Calculated properties

Task: estimate the PBEsol + Boltzmann transport with a constant mean free path result for Ru7B3 in No. 186 (r2SCAN-relaxed structure) (remark: not checked against measurements).
Answer: transverse ordinary magnetoresistance Δρ/ρ0 (three-axis mean, B × mean free path = 100 T·nm) 4.0 %, transverse ordinary magnetoresistance Δρ/ρ0 (three-axis mean, B × mean free path = 1000 T·nm) 77 %, longitudinal orbital MR ratio [ρ(B) − ρ(0)]/ρ(0) at Bℓ = 100 T nm, three-axis mean 1.7 % and longitudinal orbital MR ratio [ρ(B) − ρ(0)]/ρ(0) at Bℓ = 1000 T nm, three-axis mean 23 %

Q: What does LAK + Boltzmann transport with a constant mean free path give for L12 Ni3Ge in Pm-3m (r2SCAN structure) (remark: not checked against measurements)?
A: The transverse ordinary magnetoresistance Δρ/ρ0 (three-axis mean, B × mean free path = 100 T·nm) is 0.70 %, the transverse ordinary magnetoresistance Δρ/ρ0 (three-axis mean, B × mean free path = 1000 T·nm) is 30 %, the longitudinal orbital MR ratio [ρ(B) − ρ(0)]/ρ(0) at Bℓ = 100 T nm, three-axis mean is 0.11 % and the longitudinal orbital MR ratio [ρ(B) − ρ(0)]/ρ(0) at Bℓ = 1000 T nm, three-axis mean is 2.1 %.